| crystal | symmetry | method | result |
|---|---|---|---|
| Ir2ZnGe | P4/mmm | r²SCAN | nearest neighbours (Ir–Ge) 2.60 Å; nearest neighbours (Ir–Zn) 2.65 Å |
| CrCoPt2 | I4/mmm | r²SCAN | nearest neighbours (Co–Pt) 2.69 Å; nearest neighbours (Cr–Pt) 2.69 Å |
| Mg8Ni2In3 | Cmmm | r²SCAN | nearest neighbours (Mg–Ni) 2.57 Å; nearest neighbours (Mg–Mg) 2.73 Å; nearest neighbours (Mg–In) 2.91 Å |
| CuZnGa4 | I4/mcm | r²SCAN | nearest neighbours (Cu–Zn) 2.47 Å; nearest neighbours (Cu–Ga) 2.61 Å |
| LaNi2Ga5 | Immm | r²SCAN | nearest neighbours (Ni–Ga) 2.27 Å; nearest neighbours (La–Ni) 3.27 Å |
| Ni6OF11 | Pm | r2SCAN+U | nearest neighbours (Ni–O) 1.90 Å; nearest neighbours (Ni–F) 1.99 Å |
| Cs2RbGa9 | I-4m2 | r²SCAN | nearest neighbours (Ga–Ga) 2.45 Å; nearest neighbours (Rb–Ga) 3.63 Å; nearest neighbours (Cs–Cs) 3.71 Å |
| Mg30FeAlO32 | P4/mmm | r2SCAN+U | nearest neighbours (Al–O) 1.85 Å; nearest neighbours (Mg–O) 2.01 Å; nearest neighbours (Fe–O) 2.19 Å |
| Au6In | R-3 | r²SCAN | nearest neighbours (Au–Au) 2.82 Å; nearest neighbours (In–In) 2.91 Å |
| Zr3TiZn2 | P4/mmm | r²SCAN | nearest neighbours (Zr–Zn) 2.89 Å; nearest neighbours (Zr–Ti) 2.97 Å |
| Sr2Al3Ge | Pmm2 | r²SCAN | nearest neighbours (Al–Ge) 2.51 Å; nearest neighbours (Al–Al) 2.54 Å; nearest neighbours (Sr–Al) 3.48 Å; nearest neighbours (Sr–Ge) 3.49 Å |
| TlDySiS4 | P21/m | r2SCAN+rVV10 | nearest neighbours (Si–S) 2.10 Å; nearest neighbours (Dy–S) 2.74 Å; nearest neighbours (Tl–S) 3.14 Å |
| NaGaHfBr6 | P-31c | r2SCAN+rVV10 | nearest neighbours (Hf–Br) 2.62 Å; nearest neighbours (Na–Br) 2.90 Å; nearest neighbours (Ga–Br) 3.07 Å |
| GeSb3Te6 | P2_1/m | r2SCAN+rVV10 | nearest neighbours (Ge–Te) 2.72 Å; nearest neighbours (Sb–Te) 2.85 Å |
| MnSn4 | I4/mmm | r²SCAN | nearest neighbours (Mn–Sn) 2.82 Å |
| MgAg6Al5 | Cmmm | r²SCAN | nearest neighbours (Ag–Al) 2.80 Å; nearest neighbours (Mg–Ag) 2.86 Å |
| CaAlTaO5 | P2_1/c | r²SCAN | nearest neighbours (Al–O) 1.75 Å; nearest neighbours (Ta–O) 1.96 Å; nearest neighbours (Ca–O) 2.31 Å |
| Rb3CrCl7 | P4/mbm | r2SCAN+U+rVV10 | nearest neighbours (Cr–Cl) 2.30 Å; nearest neighbours (Rb–Cl) 3.25 Å |
| AgHgNpCl6 | P312 | r2SCAN+rVV10 | nearest neighbours (Hg–Cl) 2.68 Å; nearest neighbours (Ag–Cl) 2.72 Å; nearest neighbours (Np–Cl) 2.74 Å |
| Ba2AuTeSe5 | Cmc2_1 | r2SCAN+rVV10 | nearest neighbours (Au–Se) 2.48 Å; nearest neighbours (Te–Se) 2.62 Å; nearest neighbours (Ba–Se) 3.17 Å |
| K2InPuCl8 | P2/m | r2SCAN+rVV10 | nearest neighbours (In–Cl) 2.42 Å; nearest neighbours (Pu–Cl) 2.65 Å; nearest neighbours (K–Cl) 2.99 Å |
| LiPuF6 | R-3 | r2SCAN+U | nearest neighbours (Li–F) 2.01 Å; nearest neighbours (Pu–F) 2.07 Å |
| U2O3Cl4 | C2/m | r2SCAN+rVV10 | nearest neighbours (U–O) 2.04 Å; nearest neighbours (U–Cl) 2.57 Å |
| C2H8AgN2O4Re | P-1 | r2SCAN+rVV10 | nearest neighbours (N–H) 1.02 Å; nearest neighbours (C–H) 1.09 Å; nearest neighbours (Re–O) 1.72 Å; nearest neighbours (Ag–N) 2.13 Å |
| Y3CmV4O16 | C222 | r²SCAN | nearest neighbours (V–O) 1.71 Å; nearest neighbours (Y–O) 2.29 Å; nearest neighbours (Cm–O) 2.37 Å |
| La10Si8O3 | P6/mmm | r²SCAN | nearest neighbours (La–O) 2.34 Å; nearest neighbours (Si–Si) 2.39 Å; nearest neighbours (La–Si) 3.10 Å |
| Sr3Ca2Si2N6 | C2/c | r²SCAN | nearest neighbours (Si–N) 1.72 Å; nearest neighbours (Ca–N) 2.33 Å; nearest neighbours (Sr–N) 2.48 Å |
| Ba2Mg4SnGe3 | P-4m2 | r²SCAN | nearest neighbours (Mg–Ge) 2.65 Å; nearest neighbours (Mg–Sn) 2.87 Å; nearest neighbours (Ba–Mg) 3.58 Å |
| discandium carbide (Sc2C) | P6_3/mmc | r²SCAN | nearest neighbours (Sc–C) 2.27 Å |
| Sr2Au2Pb | Cmmm | r²SCAN | nearest neighbours (Au–Au) 2.81 Å; nearest neighbours (Au–Pb) 3.10 Å; nearest neighbours (Sr–Au) 3.22 Å |
| In4SnSe8 | R3m | r2SCAN+rVV10 | nearest neighbours (In–Se) 2.58 Å; nearest neighbours (Sn–Se) 2.65 Å |
| La2AuAl7 | P-4m2 | r²SCAN | nearest neighbours (Al–Al) 2.56 Å; nearest neighbours (Au–Al) 2.61 Å; nearest neighbours (La–Al) 3.32 Å |